First-principles data

| Crystal | System | Method | Remark | Result |
|---|---|---|---|---|
| baddeleyite-type HfO2 | La_Hf–W_Hf, most stable configuration of each charge state | DD-r²SCAN | not checked against measurements | lowest principal value of the elastic dipole (positive if it expands the crystal) (charge +1, Fermi level at the valence band top) 4.5 eV; middle principal value of the elastic dipole (positive if it expands the crystal) (charge +1, Fermi level at the valence band top) 15.3 eV; highest principal value of the elastic dipole (positive if it expands the crystal) (charge +1, Fermi level at the valence band top) 17.3 eV |
| monoclinic ZrO2 | Sc_Zr–V_O, most stable configuration of each charge state | DD-r²SCAN | not checked against measurements | lowest principal value of the elastic dipole (positive if it expands the crystal) (charge -1, Fermi level at the valence band top) -4.1 eV; middle principal value of the elastic dipole (positive if it expands the crystal) (charge -1, Fermi level at the valence band top) -1.8 eV; highest principal value of the elastic dipole (positive if it expands the crystal) (charge -1, Fermi level at the valence band top) 3.0 eV |